Formula; Space group; System; Method; Surface energy [J/m^2]
(001)-oriented IrPS surface; P2_1/c; -; DFT (r2SCAN); 1.43
LaIn2; Imma; (001) surface; r2SCAN+rVV10; 1.00
(10-14)-oriented Pt3Sr surface; R-3m; -; DFT (r2SCAN); 1.34
(110)-oriented RhTh3 surface; Pnma; -; DFT (r2SCAN); 1.20
(021)-oriented Cl6Li2Ti surface; C2/m; -; r2SCAN+rVV10; 0.22
(001)-oriented C2Te2Th2Tl surface; C2/m; -; r2SCAN+rVV10; 0.31
(110)-oriented CuPd2Sb surface; Fm-3m; -; DFT (PBE); 0.81
(0001)-oriented Na3P4RbTh2 surface; P-3m1; -; r2SCAN+rVV10; 0.14